First-principles data

Within HSE06, B_Ga–Hᵢ in zinc blende GaAs (ground-state structure at each charge state q) is found to have a change in formation energy at a hydrostatic volume change of -1.5% (charge -1, Fermi level at the valence band top) of -93 meV, a change in formation energy at a hydrostatic volume change of +1.5% (charge -1, Fermi level at the valence band top) of 85 meV, a change in formation energy at -2% biaxial strain in the (001) plane in the most favourable orientation (charge -1, Fermi level at the valence band top) of -231 meV, a change in formation energy at +2% biaxial strain in the (001) plane in the most favourable orientation (charge -1, Fermi level at the valence band top) of -15 meV, a change in formation energy at -1% strain under uniaxial stress along [110] in the most favourable orientation (charge -1, Fermi level at the valence band top) of -127 meV and a change in formation energy at +1% strain under uniaxial stress along [110] in the most favourable orientation (charge -1, Fermi level at the valence band top) of -36 meV.

Within CCSD(T)//PBE0-D3(BJ), the gas-phase reaction SiMe3(NHEt) → SiMe3 + NHEt (remark: not checked against measurements) is found to have a bond dissociation enthalpy at 298 K of 425.8 kJ/mol.

C_Al–Si_Al in α-Al₂O₃ (charge state +2) was studied in r2SCAN, where its Bader charge of O (mean over 3 atoms 1.6 Å from the defect's centre) equals -1.64 e, its Bader charge of O (mean over 3 atoms 2.1 Å from the defect's centre) equals -1.38 e, its Bader charge of O (mean over 3 atoms 3.1 Å from the defect's centre) equals -1.66 e, its Bader charge of Al (mean over 2 atoms 3.1 Å from the defect's centre) equals 2.51 e, its Bader charge of O (mean over 2 atoms 3.5 Å from the defect's centre) equals -1.67 e and its Bader charge of Al (mean over 3 atoms 3.8 Å from the defect's centre) equals 2.51 e.

Within r2SCAN, the substitutional-interstitial Mn-N pair (Mn on the Cu site) in Cu in No. 225 (cell with 108 lattice sites, defect–defect distance 1.85 Å, 4 bridging host atoms, N 5-fold coordinated to Cu) (remark: not checked against measurements) is found to have a binding energy (positive if they attract) of 0.574 eV.

Ru/Si-terminated CsCl-type RuSi(110) with one Ru atom replaced by Cl at a depth of 4.2 Å was studied in rev-vdW-DF2 (remark: this method missed its lab check on pure metals), where its substitution energy (Cl taken from gaseous HCl minus ½ H2, Ru returned to solid Ru) equals 5.94 eV.

the reaction TaH3Cp2* → TaH2Cp2* + H* on Si-terminated TaSi2(10-12) was studied in rev-vdW-DF2 (remark: this method puts whole depositions too far uphill), where its reaction energy (each species adsorbed separately) equals -0.94 eV.

a Pca2_1 HfO₂ (010) slab in vacuum (6 cation layers) (polar axis ∥ c, 2 O removed and 2 NH put in instead at each surface of a 26 Å² cell) was studied in HSE06 on r2SCAN+rVV10 geometries (remark: not checked against measurements; sensitive to the arrangement of H), where its magnitude of the difference between its faces' vacuum levels equals 0.00 eV and its change in ionisation energy from the bare film (from the bulk band edge, mean of both faces) equals -1.97 eV.

Within r2SCAN, an interstitial O₂ molecule in amorphous In-Ga-Zn oxide (In:Ga:Zn = 3:1:2) (at a void-edge site hosting molecular O₂ (S = 1) at q = 0, neither O coordinated to a metal) (remark: a learned potential made the glass; not checked against measurements, and a related check on crystals missed; one site in one model; includes a lasting rearrangement of the glass; in a larger cell the conduction band may take its electrons) is found to have an effective correlation energy U of 0.97 eV.

An O atom (neighbours Ga at 1.93 Å (which has 5 O), Zn at 1.96 Å (4 O), Zn at 2.02 Å (4 O), In at 2.20 Å (4 O); 3.29 Å from the defect) at an O vacancy holding one H (charge -1; as H on metal; the missing O was bonded to 3 In; nearest metals In at 1.8 Å, In at 2.0 Å, In at 2.5 Å, Zn at 2.6 Å and In at 3.6 Å) in amorphous In-Ga-Zn-O (In:Ga:Zn = 3:1:1) was studied in r2SCAN (remark: such values missed their lab check; a learned potential made the glass; metals trap two of the electrons, and in HSE06 such forms are almost never as stable as charge +1), where its quadrupole coupling C_Q of ¹⁷O equals -2.98 MHz and its field-gradient asymmetry η equals 0.16.

a free-standing slab model of the anatase (I41/amd) TiO₂ (110) surface containing 18 cation layers (without adsorbed species) was studied in r2SCAN+rVV10 (remark: this method missed its lab check), where its change from the bulk in the spacing between cation layers 7 and 8 (counted from the surface, mean of both faces) equals -3.7 %, its change from the bulk in the spacing between cation layers 8 and 9 (counted from the surface, mean of both faces) equals 3.1 % and its change from the bulk in the spacing between cation layers 9 and 10 (counted from the surface, mean of both faces) equals -2.9 %.

O migration by the interstitial mechanism in beta-Si3N4 in P63/m (path: the lowest for long-range travel along one line, charge 0) was studied in HSE06 (remark: not checked against measurements), where its migration barrier equals 1.35 eV, its migration volume (positive if pressure raises the barrier) equals 1.9 Å³, its slope of the migration barrier with tensile biaxial strain in the (001) plane equals -30 meV/%, its slope of the migration barrier with tensile strain under uniaxial stress along [100] (minimum over orientations) equals -38 meV/% and its slope of the migration barrier with tensile strain under uniaxial stress along [100] (maximum over orientations) equals 38 meV/%.

Within LAK on r2SCAN geometries, a Ga atom (neighbours O at 1.87, 1.88, 1.88, 1.99 and 2.07 Å; nearest metal Ga at 2.86 Å; 2.16 Å from the defect) at an O vacancy (charge +1; the missing O was bonded to 4 Ga; nearest metals Ga at 1.8 Å, Ga at 2.2 Å, Ga at 2.2 Å, Ga at 2.3 Å and Ga at 3.4 Å) in a-Ga₂O₃ (remark: not checked against measurements; a learned potential made the glass; the isotropic part lacks core polarization; this form is never the stable one in HSE06) is found to have an isotropic ⁶⁹Ga hyperfine coupling of 25.3 MHz, a principal ⁶⁹Ga hyperfine value (smallest in size) of 21.2 MHz, a principal ⁶⁹Ga hyperfine value (middle in size) of 22.4 MHz and a principal ⁶⁹Ga hyperfine value (largest in size) of 32.2 MHz.

The step edge parallel to [11̄1] between (110) terraces of Ta in No. 229 (unreconstructed, monatomic step, from vicinal (5 4 1̄), terrace width 12.1 Å) was studied in r2SCAN+rVV10 on rescaled PBEsol geometries (remark: run without spin, though a magnetic state lies lower; such dipoles came out smaller than the few measured ones), where its step dipole moment per period (positive if it lowers the work function) equals 0.407 D.

Rh_Si in diamond cubic Si in No. 227 (total magnetization (μB): 1 for q = 0, 0 for q = -1) was studied in HSE06, where its mass-weighted displacement ΔQ between the charge states (0/-1) equals 2.36 amu^½ Å and its largest displacement of an atom between the charge states (0/-1) equals 0.15 Å.

a free-standing (100) film of 6 cation layers cut from polar orthorhombic (Pca21) ZrO2 (polar axis c, with 2 H2O taken up on each face per 26 Å² cell) was studied in r2SCAN+rVV10 (remark: not checked against measurements), where its energy relative to the bulk monoclinic (P21/c) phase and free H2O at 0 K equals 11.0 meV per cation and its energy of the crystal that it was cut from relative to the bulk monoclinic (P21/c) phase equals 34.8 meV per cation.

Within r2SCAN+rVV10, tetragonal (P42/nmc) ZrO2 with Ti on 18.8% of the cation sites (stress-free, one quasi-random Zr26Ti6O64 cell) (remark: the tetragonal cell is distorted, and is tetragonal only on average) is found to have a volume per cation site of 33.29 Å³.

Within PBE0-D3(BJ)//ωB97X-D3(BJ), the gas-phase protolysis Rh(EtCp)(CO)2 + HI → RhI(CO)2 + EtCpH (EtCpH: 1-ethylcyclopentadiene) (remark: the same calculation in ωB97M-V missed its lab check on activation energies; the saddle lies below the separated products) is found to have an activation enthalpy at 298 K (from separated reactants, singlet path) of 55.1 kJ/mol.

Within DD-r2SCAN, Si_Al–V_N in wurtzite AlN in No. 186 (ground-state structure at each charge state q) (remark: not checked against measurements) is found to have a relaxation volume (charge 0) of -2.1 Å³, a slope of the formation energy with tensile biaxial strain in the (001) plane (charge 0) of 272 meV/% and a slope of the formation energy with tensile strain under uniaxial stress along [100] (charge 0) of 97 meV/%.

Within RPBE//rev-vdW-DF2, CH₂NC(CH₃)NC(a) → CHNC(CH₃)NC(a) + H(a) on the Ru(101̄5) facet (remark: not checked against measurements) is found to have a reaction energy (each species adsorbed separately) of 0.03 eV.

free-standing monolayer MoS2 (2H) under 4% biaxial tension was studied in dielectric-dependent range-separated hybrid r2SCAN, where its calculated band gap equals 1.76 eV.

The reaction Si-H + HCl → Si-Cl + H2 of one molecule with one Si-H bond in hydrogenated amorphous silicon carbide (SiC:H) with 42% H (modelled as Si40C44H60) (at one 1.49 Å bond picked for a low transition state, with the attacked Si bonded to 1 H and 3 C, and the leaving H to 1 Si) was studied in transition-state theory on r2SCAN+rVV10 (remark: not checked against measurements; the glass is a bond-switching model; no tunnelling or back reaction), where its log10 of the prefactor in s⁻¹ (including the zero-point term, 25 °C) equals 13.4, its log10 of the rate constant in s⁻¹ (once the molecule is beside the bond, 400 °C) equals 6.6, its log10 of the rate per bond in s⁻¹ (in equilibrium with the gas at 1 bar, 400 °C) equals 0.5, its log10 of the prefactor in s⁻¹ (including the zero-point term, 400 °C) equals 13.2, its log10 of the rate constant in s⁻¹ (once the molecule is beside the bond, 900 °C) equals 9.4 and its log10 of the rate per bond in s⁻¹ (in equilibrium with the gas at 1 bar, 900 °C) equals 3.0.

Ir(CH₂CHCH₂)(CO)₃(a) → Ir(CH₂CHCH)(CO)₃(a) + H(a) on IrAl(110)-Al/Ir was studied in harmonic transition-state theory on RPBE//rev-vdW-DF2, where its log10 of the forward rate constant in s⁻¹ (200 °C) equals 5.4, its log10 of the forward rate constant in s⁻¹ (300 °C) equals 6.8, its log10 of the forward rate constant in s⁻¹ (400 °C) equals 7.8, its log10 of the backward rate constant in s⁻¹ (300 °C, per site at unit coverages) equals 5.7 and its log10 of the reaction probability per collision from the gas (300 °C) equals 0.0.

polar orthorhombic (Pca21) HfO₂ with La on 6.25% of the cation sites and Nb on 6.25% of the cation sites ((001) film, εxx = εyy = 0%, single SQS cell (Hf₂₈La₂Nb₂O₆₄)) was studied in r2SCAN+rVV10, where its mean Bader charge of La equals 2.15 e, its mean Bader charge of Hf equals 2.73 e, its mean Bader charge of Nb equals 2.87 e and its mean Bader charge of O equals -1.35 e.

Within ωB97M-V//ωB97X-D3(BJ), an intermediate of the gas-phase protolysis Pt(MeCp)(CH3)3 + HCOOH → Pt(HCOO)(MeCp)(CH3)2 + CH4 (singlet PES, new H–C bond alongside the initial Pt–C bond, without any other reacting bonds) (remark: not checked against measurements) is found to have an enthalpy at 298 K relative to the separated reactants of 136.3 kJ/mol.

Within r2SCAN, Ge in No. 227 ([211] tensile deformation with full transverse and shear relaxation) (remark: this method missed its lab check) is found to have an ideal tensile strength (first peak of the true stress) of 14.5 GPa and a ratio of the ideal strength to the Young's modulus of 0.107.

Within r2SCAN, an O atom (bonded to 1 In and 2 Ga; 3.79 Å from the defect) at an O vacancy holding one H (charge +1; as H on metal; the missing O was bonded to 2 In, 1 Ga and 1 Zn; nearest metals Ga at 1.7 Å, Zn at 2.0 Å, In at 2.6 Å, In at 2.9 Å and Ga at 3.2 Å) in InGaZnO₄ in a low-density amorphous state at 5.53 g/cm³ (remark: not checked against measurements; a learned potential made the glass; without the cell's charged background, about 0.2 eV higher per unit of positive charge; with the core hole its sign may differ) is found to have an initial-state O 1s binding-energy shift (relative to its element's mean in the defect-free film) of -0.22 eV and an initial-state O 1s binding-energy shift (relative to the same atom without the defect) of -0.12 eV.

Mg-Ti co-doped wurtzite AlN with 8.33% Mg and 8.33% Ti on the cation sites (single-domain (0001) epitaxial film, -2% biaxial strain, alloy modeled by one Al₄₀Mg₄Ti₄N₄₈ SQS) was studied in PBEsol (remark: the same calculation in r2SCAN+rVV10 missed its lab check), where its piezoelectric constant d33,f of a clamped film (along its normal) equals 4.26 pm/V.

the N–Rb pair (neutral atoms, isolated) (lowest state found, referenced to the free atoms) was studied in scalar-relativistic Hartree-Fock (remark: not checked against measurements), where its interaction energy (0.15 Å apart) equals 8692.1 eV, its interaction energy (0.2 Å apart) equals 5040.1 eV, its interaction energy (0.25 Å apart) equals 3267.9 eV, its interaction energy (0.3 Å apart) equals 2193.6 eV, its interaction energy (0.35 Å apart) equals 1503.1 eV and its interaction energy (0.4 Å apart) equals 1059.6 eV.

RhBe in Pm-3m was studied in r2SCAN + spin-orbit coupling (remark: not checked against measurements), where its squared Drude plasma energy equals 76.4 eV².

The initial uptake of HfCl4 after the inhibitor 1-hexyne (100 Pa; a full layer wherever it stays) on clean W(110) vs. amorphous SiO₂ with 4.1 OH/nm² (P_prec = 10 Pa) was studied in transition-state theory on rev-vdW-DF2//r2SCAN+rVV10 (no better than guessing on published processes) (remark: this method missed its lab check on sticking probabilities; first steps on ideal surfaces, not a film's selectivity; one patch of a glass that a learned potential made; the limits are for a further step that takes 1 s or no time; the slab has a lower form; this approach missed its lab check on selectivity; uptake on W(110) is rough), where its lower limit of log10 of the uptake rate on W(110) over that on SiO2 (150 °C) equals -34.7, its lower limit of log10 of the uptake rate on W(110) over that on SiO2 (250 °C) equals -31.1, its lower limit of log10 of the uptake rate on W(110) over that on SiO2 (350 °C) equals -28.3, its upper limit of log10 of the uptake rate on W(110) over that on SiO2 (150 °C) equals -28.4, its upper limit of log10 of the uptake rate on W(110) over that on SiO2 (250 °C) equals -23.5 and its upper limit of log10 of the uptake rate on W(110) over that on SiO2 (350 °C) equals -19.7.

Within PBEsol, the C interstitial at the asymmetric Σ75 (3 4̄ 0)/(2 1̄1 10) GB (θ = 52.2°) in CsCl-structured NiAl (MLIP stability rank 2/108 (rank 1 most stable), solute coverage 0.81 atoms/nm²) (remark: not checked against measurements; may depend on the cell's size) is found to have a segregation energy from its most stable site in bulk NiAl (negative if bound) of -1.79 eV.

One Ne atom in FSG (SiOF) with 7 at.% F (modeled as Si₃₆F₈O₆₈) was studied in rev-vdW-DF2 on r2SCAN+rVV10 geometries (remark: not checked against measurements; the glass is a bond-switching model; in some cells the top is approximate, as no saddle converged), where its barrier to permeation (highest point of the easiest path through the glass, relative to the free gas, median over 5 cells) equals 0.27 eV and its barrier to diffusion (highest point of the easiest path through the glass, relative to the lowest site, median over 5 cells) equals 0.37 eV.